Calculated properties

OFR2 predicts that the neutral Ca self-interstitial in Ca2Ir3O8 in R-3m (26-atom host supercell) (remark: doubtful: the average over energy may be far from the value at the Fermi level itself, and can even change the other way) has a density of states within about 0.4 eV of the Fermi energy of 0.395 states/eV per atom.

HSE gives LaYAlGa in I-4m2 a density of states within about 0.4 eV of the Fermi energy of 0.318 states/eV per atom.

optPBE-vdW predicts that a neutral C vacancy in Hf4ZrCN4 in I4mm (50-atom host supercell) has a density of states within about 0.4 eV of the Fermi energy of 0.289 states/eV per atom.

GGA-PBEsol gives a neutral Ra vacancy in LiRaAgAs2 in I-4m2 (25-atom host supercell) a density of states within about 0.4 eV of the Fermi energy of 0.246 states/eV per atom.